Computed values

Crystal, Symmetry, Functional, Result
Y4PtGa3, Pmm2, DFT (r2SCAN), ρλ product along the least favorable axis 65.5 ×10⁻¹⁶ Ω m²
Na₃Cu₂IrO₆, "C2/m, monoclinic", DFT (r2SCAN), electron DOS effective mass 3.1 m_e; effective conduction band density of states (300 K) 1.4e+20 cm^-3; energy separation to the next conduction band of the same spin 0.20 eV; hole effective mass m_p* 1.9 m_e; DOS effective mass m*_DOS (holes) 4.9 m_e; VB effective density of states at 300 K 2.7e+20 cm^-3